First-principles data

wurtzite AlN, P(N) defect, charge +1, spin 1/2, about C3v symmetry, nucleus: Al with 3 N at 1.85 to 1.88 Å and 1 P at 2.22 Å, 2.22 Å from the atom with the most spin, mean of 3 alike | DD-PBE0 on HSE06 geometries | quadrupole coupling constant CQ(²⁷Al) 6.33 MHz | spin density integrated over the atom's Voronoi cell 0.009 electrons
gaseous Al(NHtBu), name: (tert-butylamido)aluminium | ωB97M-V//ωB97X-D3(BJ) (remark: not checked against measurements) | adiabatic IP 7.86 eV
diamond-cubic Ge (space group Fd-3m), Ag(Ge) defect, μ_tot(q = -1) = 2 μB, μ_tot(q = -2) = 1 μB | DD-r2SCAN + one-dimensional multiphonon theory with HSE06 coupling (remark: the spin is unsure; from an extrapolated curve; other routes probably dominate; such values missed their lab check badly, and real capture can be far faster) | direct nonradiative multiphonon electron capture cross section at T = 300 K, initial charge state -1 5.6e-19 cm²
monoclinic ZrO2, La(Zr) defect | HSE (remark: not checked against measurements) | most positive stable charge state 1 e | lowest stable charge state -1 e
InGaZnO4 (amorphous, quench rate = 3 K/ps), Ga atom (bonded to 4 O; 3.95 Å from the defect) at an O vacancy (charge +2; the missing O was bonded to 2 In, 1 Ga and 1 Zn; nearest metals In at 2.3 Å, Zn at 2.4 Å, In at 2.4 Å, Ga at 2.7 Å and Zn at 3.2 Å) | r²SCAN (remark: not checked against measurements; a learned potential made the glass; without the cell's charged background, about 0.2 eV higher per unit of positive charge; with the core hole its sign may differ) | initial-state Ga 1s core-level binding energy shift relative to the Ga average in the defect-free film 0.01 eV | defect-induced initial-state shift in the Ga 1s binding energy of the same atom 0.02 eV
amorphous ternary oxide containing gallium and zinc in a mole ratio of 5 to 1, O atom (neighbours Ga at 1.81 Å (which has 4 O), Ga at 1.84 Å (4 O), Zn at 2.12 Å (5 O); 2.68 Å from the defect) at an O vacancy holding one H (charge +1; as H on metal; the missing O was bonded to 3 Ga; nearest metals Ga at 2.0 Å, Ga at 2.4 Å, Ga at 2.5 Å, Ga at 3.1 Å and Zn at 3.5 Å) | r²SCAN (remark: not checked against measurements; a learned potential made the glass; without the cell's charged background, about 0.2 eV higher per unit of positive charge; with the core hole its sign may differ) | initial-state O 1s core-level binding energy shift relative to the O average in the defect-free film -0.07 eV | defect-induced initial-state shift in the O 1s binding energy of the same atom -0.36 eV
surface reaction CH3CCHC_ads → CH2CCHC_ads + H_ads on NiSi(010) terminated by both Ni and Si atoms (axis convention b < a < c) | RPBE//rev-vdW-DF2 | forward activation barrier from the adsorbed reactant 1.15 eV
bare α-Al2O3(0001), reaction Al(CF3COO)2* + CF3COOH(g) → Al(CF3COO)3* + H* (on O) at a top Al atom (originally bonded to 3 O), 1.37 nm² cell | rev-vdW-DF2//r2SCAN+rVV10 (remark: not checked against measurements; a state may be metastable) | reaction energy of the ligand's uptake -2.13 eV
monolayer of HfS2 atop a polar Ga2S3 monolayer isostructural with α-In2Se3, (1×1)/(1×1) heterostructure, polar layer lattice-matched by strain and polarized away from the HfS2 on its six-coordinate side | optB86b-vdW (remark: not checked against measurements) | binding energy per area between adjacent layers 21.43 meV/Å^2 | spacing of the atomic planes bounding the van der Waals gap 2.980 Å | electrostatic potential jump across the slab, top minus bottom vacuum -1.396 V
gaseous HfCpBr2, name: dibromo(cyclopentadienyl)hafnium | ωB97M-V//ωB97X-D3(BJ) (remark: a ground state's spin is unsure) | energy of the optimised anion relative to the vertically formed anion -0.07 eV
the aqueous reaction Cl2 + Ge(OH)2(SiH3)2 → GeCl(OH)2(SiH3) + SiH3Cl, undissociated molecules at 1 mol/L in pure water, no explicit solvent | PBE0-D3(BJ)/SMD//B3LYP-D4 (remark: checked against only a few measurements) | ΔG of reaction (25 °C) -340.0 kJ/mol
perovskite SrTiO3 with 1 Sr replaced by Ba in a supercell of 4 formula units, (001) film at +1% biaxial strain, space group Pmm2, pseudocubic axes a ≤ b | GGA-PBEsol (remark: the same calculation in PBEsol on the r2SCAN+rVV10 structure missed its lab check; for one orientation of the dopants; its symmetry isn't settled) | high-frequency dielectric constant along a 5.87 | ε∞ (E ∥ b) 5.87 | ε∞ along c 6.23
the third intermediate in the aqueous cleavage of the Si-N bond of Si(NH2)2F-NHSiH3 (a cluster model of silicon nitride) by HF, 3 further explicit waters, etchant at 1 mol/L, associative path; at this point: adduct | ωB97M-V/SMD//B3LYP-D4 | Wiberg bond index of the Si–N bond to the leaving group 0.65 | intrinsic atomic orbital partial charge on the central silicon atom 1.84 e | IAO atomic charge on the departing N atom -1.20 e | WBI(Si–O, new bond) 0.56
reaction Ru(dmbd)(CO)3* → Ru(CO)3* + dmbd* on Ru(10-11), dmbd: 2,3-dimethylbutadiene | harmonic transition-state theory on RPBE//rev-vdW-DF2 (remark: it probably has a faster way to split; only an estimate, as no saddle converged) | log10 of the forward rate coefficient in s⁻¹ at 200 °C 9.0 | log10 of the forward rate coefficient in s⁻¹ at 300 °C 10.0 | log10 of the forward rate coefficient in s⁻¹ at 400 °C 10.7 | log10 of the reaction probability per incident gas molecule at 300 °C 0.0
ZB GaAs, P(Ga) defect, μ_tot(q = +2) = 0 μB, μ_tot(q = +1) = 1 μB | r²SCAN (remark: such values missed their lab check) | Franck–Condon shift dFC in charge state +2, from the geometry of charge state +1 0.18 eV | Huang–Rhys S of the final charge state +2 after a vertical transition at the geometry of charge state +1 9.5 | ħω_eff, charge state q = +2, along the +2/+1 configuration coordinate 18 meV | Franck–Condon shift dFC in charge state +1, from the geometry of charge state +2 0.18 eV | Huang–Rhys S of the final charge state +1 after a vertical transition at the geometry of charge state +2 9.6 | ħω_eff, charge state q = +1, along the +2/+1 configuration coordinate 18 meV
the reaction CH2C* → CHC* + H* on Si/Ti-terminated C54-TiSi2(131) (axes a < b < c) | harmonic transition-state theory on RPBE//rev-vdW-DF2 | log10 of the forward rate coefficient in s⁻¹ at 200 °C 2.2 | log10 of the forward rate coefficient in s⁻¹ at 300 °C 4.1 | log10 of the forward rate coefficient in s⁻¹ at 400 °C 5.6 | log10 of the reverse rate constant in s⁻¹ at 300 °C, per site at unit coverages 8.5
Cu(111) slab with an adatom, added Cu atom (originally bonded to 3 Cu) carrying 1 hfac and 1 PMe3, 1.37 nm² slab cell | r2SCAN+rVV10 (remark: a state may be metastable) | net Bader charge on the Cu atom 0.45 e | sum of the Bader charges of the ligands -0.62 e | outward shift of the Cu atom 0.13 Å | shortest surface bond of the Cu atom 2.42 Å | Nb(Cu–surface), remaining 3
zinc-blende GeSi (space group F-43m), Ca on Si's site, ordered model, charge -2, Ca relaxed off the site, no free-carrier scattering, 1e20 defects/cm³, 300 K, relaxation-time approximation | PBEsol (partly with r2SCAN force constants) + T-matrix and Boltzmann transport (remark: the same calculation in r2SCAN missed its lab check on dopants that give free carriers; from a small supercell, whose images affect the defect strongly; the real, disordered material conducts heat much less well; rough, as an atom is too loosely held to be harmonic) | cut-off frequency below which phonon modes account for 50% of the lattice heat conduction 1.0 THz | phonon mean free path ℓ at which the normalised accumulated κ is 50% 910 nm
(Li, Zr)-codoped w-GaN with Li on 12.5% and Zr on 25% of cation sites, σ = 0, single SQS configuration, Ga30Zr12Li6N48 | DFT-LDA (remark: not checked against measurements) | ε11^S (static, ⊥ c) 11.83 | static dielectric tensor component ε33 at fixed strain 20.42
gas-phase reaction Ta((CH3)3CN)(N(CH3)2)3 → TaH((CH3)3CN)(N(CH3)2)2 + CH3NCH2 | r2SCAN+rVV10//PBE0-D3(BJ) (remark: the same calculation in ωB97M-V missed its lab check on main-group barriers; the saddle lies below the separated products) | activation enthalpy at 298 K (one step) 180.8 kJ/mol
the gas-phase reaction Al(CH3)2Cl → Al(CH3)Cl + CH3 | a collision-limit estimate on r2SCAN-D4//PBE0-D3(BJ) with Lindemann falloff (remark: not checked against measurements) | log10 of the upper-bound rate coefficient in s⁻¹ (300 °C, 100 Pa N2 buffer gas) -11.5
bixbyite In2O3 (space group Ia-3), Cu(In) defect, charge +1, spin 3/2, on the In site with 6 O at a mean 2.18 Å, about C1 symmetry, nucleus: O with 1 Cu at 2.08 Å and 3 In at 2.16 to 2.22 Å, 2.08 Å from the atom with the most spin | HSE (remark: the ground state is unsure) | ¹⁷O A-tensor eigenvalue of smallest magnitude -5.33 MHz | principal component of A(¹⁷O) with the second-largest magnitude -5.68 MHz | ¹⁷O A-tensor eigenvalue of largest magnitude -32.1 MHz | core contribution to the ¹⁷O Fermi contact term 7.25 MHz
SiH2(NHtBu)2 adsorbed on β-Si3N4(0001) with 6.0 NH2 and 6.0 NH per nm², undissociated, 0.67 molecules/nm² | HSE06-D3//r2SCAN+rVV10 (remark: not checked against measurements) | adsorption energy (negative if bound) -0.80 eV
trimethylsiloxy-functionalized α-cristobalite SiO2(101) (2.4 OSiMe3 and 2.4 OH per nm²) with adsorbed CHF3, undissociated, 0.61 molecules/nm² | HSE06-D3//r2SCAN+rVV10 (remark: not checked against measurements; one of several forms of this termination) | adsorption energy (negative if bound) -0.26 eV
Mo (311) (space group Im-3m), vicinal to (211), no surface reconstruction | LDA on rescaled PBEsol geometries (remark: not checked against measurements) | work function Φ 4.21 eV; vs measured: Mo (Im-3m): work function = 4.24 eV (mean of literature values)
Si(100)-(2×1):H with H–Si–Si–H dimers, F atom (bonded to Si of the surface) of reacted hexafluorobutadiene (split into C4F5 (on Si) and F (on Si)), surface coverage 0.85 nm⁻² | r2SCAN on r2SCAN+rVV10 geometries (remark: other products may be lower) | ground-state QTAIM charge of F -0.86 e | atoms-in-molecules (AIM) charge on F with the core vacancy present and its charge counted -0.06 e | number of electrons gained by the adsorbate on core-hole formation from Bader analysis, which overestimates the charge transfer 0.18
aqueous B-O scission with HF as the etching species (B(OH)2-OB(OH)2 cluster for B2O3), 3 extra explicit H2O, [etchant] = 1 M, associative pathway | LC-ωPBE-D3(BJ)/SMD//B3LYP-D4 (remark: this method missed its lab check) | Gibbs free energy of the reactant complex relative to the separated reactants at 25 °C 19.3 kJ/mol | Gibbs energy of activation for TS1 measured from the separated reactants (B-F formation and H transfer, 25 °C) 52.6 kJ/mol | free energy of intermediate 1 (adduct) at 25 °C with respect to the separated reactants 20.7 kJ/mol | relative free energy at 25 °C of the adduct formed as the second intermediate, with the sum of the isolated reactants set to zero 33.3 kJ/mol | Gibbs free energy change from the isolated reactants to transition state 3 (boron–oxygen bond scission) at 25 °C 39.0 kJ/mol | product-complex free energy at 25 °C, referenced to the free reactants 19.2 kJ/mol
clean NiAl(110) slab, O atom (bonded to 2 Al and Ni of the surface) of reacted CO2 (split into O (on Al and Ni) and CO (on Ni)), surface coverage 1.08 nm⁻² | RPBE ΔSCF on r2SCAN+rVV10 geometries (remark: its lab check passed, but had no case like this; other products may be lower) | oxygen 1s electron binding energy below the Fermi level after calibration against a single experimental peak 529.78 eV
In-Ga-Zn oxide (amorphous, 10:1:1 metal atomic ratio), In atom (bonded to 5 O; 2.53 Å from the defect) at interstitial H (charge -1; as a hydroxyl; nearest metals In at 2.4 Å, In at 2.5 Å, In at 2.5 Å, In at 2.6 Å and In at 3.1 Å) | r²SCAN (remark: such values missed their lab check, which had only other elements; a learned potential made the glass; it may ionize in a larger cell; metals trap two of the electrons, and in HSE06 such forms are almost never as stable as charge +1; includes a lasting rearrangement of the glass) | QCC C_Q for In-115 328 MHz | electric-field-gradient (EFG) asymmetry η 0.55
Si-terminated IrSi(011) slab (axes b < a < c) carrying adsorbed SiI2CH2CHCH2 | rev-vdW-DF2 (remark: some starts fell apart, so it may be short-lived) | closest C(ads)–Si(surf) contact 1.95 Å | closest Si(ads)–Ir(surf) contact 2.29 Å | closest I(ads)–Si(surf) contact 2.76 Å | maximum C–C bond distance in the adsorbate 1.57 Å | C–Si bond length in the adsorbate 1.90 Å | longest Si-I bond length in the adsorbate 2.68 Å
the aqueous conversion of [Sc(H2O)7]³⁺ (capped octahedral, singlet) to [Sc(H2O)6]³⁺ (octahedral, singlet), balanced by liquid water | r2SCAN-D4/SMD//B3LYP-D4 with no outer waters (remark: not checked against measurements) | standard free energy change ΔG° at 25 °C 3.5 kJ/mol
aniline adsorbed on hydroxylated anatase TiO2(001), with 4.7 terminal OH per nm², coverage 0.78 per nm², intact | r2SCAN+rVV10 (remark: the real surface's reconstruction is left out) | E_def(surface) 0.47 eV | adsorbate distortion energy 0.05 eV | interaction term of the adsorption energy, with adsorbate and surface in their deformed geometries -1.59 eV | dispersion component of the adsorption energy from the nonlocal correlation functional -0.43 eV